Task: estimate the GGA-PBEsol result for Cu2CdSnTe2S2 (Fmm2).
Answer: avg. distance from S to its 4 NNs 2.421 angstrom